Calculated properties

| compound | symmetry | theory | result | experiment |
|---|---|---|---|---|
| BaS2 | Cmce | r2SCAN+D3(BJ) | volumetric mass density 3.709 g/cc; ⟨d<sub>NN</sub>⟩ 2.461 angstrom; unit-cell edge length a 16.42 angstrom; unit-cell edge length b 9.389 angstrom; cell length c 9.359 angstrom; min. NN distance for Ba 3.148 angstrom | BaS2 (YbS2 type, C2/c): density = 3.84 g/cm³ (single crystal, X-ray density, X-ray diffraction) |
| Al<sub>4</sub>CuRh | P4/mmm | PBE | volumetric mass density 4.514 g/cc; ⟨d<sub>NN</sub>⟩ 2.546 angstrom; unit-cell edge length a 4.292 angstrom; cell length c 5.481 angstrom; Rh-site bond length averaged over the 10 nearest neighbours 2.584 angstrom | - |
| ZrSSe | P3m1 | rev-vdW-DF2 | volumetric mass density 4.711 g/cc; ⟨d<sub>NN</sub>⟩ 2.608 angstrom; unit-cell edge length a 3.709 angstrom; cell length c 5.984 angstrom; Zr-site bond length averaged over the 6 nearest neighbours 2.632 angstrom | - |
| Sc<sub>2</sub>O<sub>3</sub> (scandium oxide) | Pbcn | r2SCAN | volumetric mass density 4.019 g/cc; ⟨d<sub>NN</sub>⟩ 2.073 angstrom; unit-cell edge length a 7.758 angstrom; unit-cell edge length b 5.346 angstrom; cell length c 5.496 angstrom; Sc-site bond length averaged over the 6 nearest neighbours 2.140 angstrom | Sc2O3 (body-centred cubic, Ia-3): density = 3.864 g/cm³ |
| RuZrPb<sub>2</sub>O<sub>6</sub> | Amm2 | PBEsol | volumetric mass density 8.757 g/cc; ⟨d<sub>NN</sub>⟩ 2.082 angstrom; unit-cell edge length a 8.129 angstrom; unit-cell edge length b 5.707 angstrom; cell length c 5.744 angstrom; Ru-site bond length averaged over the 6 nearest neighbours 2.010 angstrom | - |
| S (sulfur) | P3<sub>1</sub>21 | PBEsol | volumetric mass density 2.137 g/cc; ⟨d<sub>NN</sub>⟩ 2.069 angstrom; cell length c 4.387 angstrom; S-site bond length averaged over the 2 nearest neighbours 2.069 angstrom | S (α (orthorhombic), Fddd): density = 2.086 g/cm³ (298 K) |
| MoSnSe<sub>2</sub>Te<sub>2</sub> | P-6m2 | PBE+D3(BJ) | volumetric mass density 7.280 g/cc; ⟨d<sub>NN</sub>⟩ 2.894 angstrom; unit-cell edge length a 3.319 angstrom; cell length c 15.01 angstrom; Sn-site bond length averaged over the 6 nearest neighbours 3.251 angstrom | - |
| AlIn<sub>2</sub>ScN<sub>4</sub> | P3m1 | PBEsol | volumetric mass density 5.342 g/cc; ⟨d<sub>NN</sub>⟩ 2.036 angstrom; unit-cell edge length a 3.427 angstrom; cell length c 10.93 angstrom; Al-site bond length averaged over the 4 nearest neighbours 2.000 angstrom | - |